Computed values

MnO2 (P42nm), at 12 GPa by DFT-r2SCAN -> change in volume -4.169 %
YSc2N3 (P-3m1), at 6 GPa by DFT-PBE -> change in volume -3.043 %
RhCo (R3̄m, no. 166), at p = 1.5 GPa by DFT-PBEsol -> change in volume -0.601 %
ordered InTe₀.₅S₀.₅ (R3̄m, no. 166), at p = 0.5 GPa by DFT-PBE -> change in volume -1.068 %
BaCuSnO₄ (I4mm, no. 107), at p = 10 GPa by DFT-PBEsol -> change in volume -6.461 %
GeBiSbS₄ (I4̄m2, no. 119), at p = 2 GPa by DFT-PBEsol -> change in volume -2.890 %
CdSnS₂ (P4mm, no. 99), at p = 1 GPa by rev-vdW-DF2 -> change in volume -4.062 %
Sn₃Si₄C₃Ge₄ (R3m, no. 160), at p = 2 GPa by r2SCAN+rVV10 -> change in volume -2.905 %
HfNbGe₂O₈ (P4̄m2, no. 115), at p = 1.5 GPa by DFT-PBE -> change in volume -1.088 %
SnCSi2O8 (P3m1), at 1.5 GPa by DFT-PBEsol -> change in volume -1.053 %
CrMnSe₂ (P3̄m1, no. 164), at p = 5 GPa by DFT-PBE (remark: not the ground state) -> change in volume -6.590 %
1T-platinum diselenide (P3̄m1, no. 164), at p = 1 GPa by PBE+D3(BJ) -> change in volume -1.526 %
Ta2O5 (I4/mmm), at 7.5 GPa by DFT-PBEsol -> change in volume -4.704 %
ordered Hf₀.₅Zr₀.₅CO₄ (I4̄m2, no. 119), at p = 6 GPa by DFT-PBEsol -> change in volume -2.542 %
YTaO4 (P-4m2), at 7.5 GPa by DFT-PBEsol -> change in volume -3.623 %
C11b molybdenum disilicide, at p = 6 GPa by DFT-PBEsol -> change in volume -2.572 %
Cs₂NaInI₆ (P4/mmm, no. 123), at p = 1.5 GPa by DFT-PBEsol -> change in volume -8.280 %
CaZrIr₆Si₄ (P6/mmm, no. 191), at p = 6 GPa by DFT-PBE -> change in volume -2.709 %
ordered Ta₀.₅Nb₀.₅N (P3m1, no. 156), at p = 10 GPa by DFT-r2SCAN -> change in volume -3.794 %
KMgYN2 (P-4m2), at 2 GPa by DFT-PBEsol -> change in volume -4.781 %
ordered W₀.₅Mo₀.₅N (P3̄m1, no. 164), at p = 16 GPa by DFT-PBE -> change in volume -3.964 %
KGeAsCl₂ (P6̄m2, no. 187), at p = 4.5 GPa by DFT-PBE -> change in volume -12.55 %
Cr₅Te₈ (P3̄m1, no. 164), at p = 2 GPa by DFT-PBE -> change in volume -5.564 %
IrCuAl₂ (P4/mmm, no. 123), at p = 4 GPa by DFT-PBEsol -> change in volume -2.095 %